Computed values

p(2×1)-O/Mo(110) (0.5 ML, threefold hollow), surface Mo atom (bonded to 2 O and 10 Mo, and to Mo of the adsorbate; 1.2 Å below the adsorbate-free surface's top heavy atom) beside the adsorbed product of the step MoO2Cl2 → MoO2Cl* + Cl*, at a coverage of 0.89/nm² by r2SCAN ΔSCF on r2SCAN+rVV10 geometries (remark: its lab check passed, but had no case like this; the product may have lower forms) => binding energy of the Mo 3d5/2 photoemission line (zero at the Fermi level, calibrated using one measured line) 228.11 eV, Mo 3d5/2 binding energy shift relative to the substrate peak 0.22 eV, initial-state Mo 3d5/2 chemical shift referenced to the substrate signal 0.17 eV, screening component of the substrate-referenced molybdenum 3d5/2 binding-energy shift 0.05 eV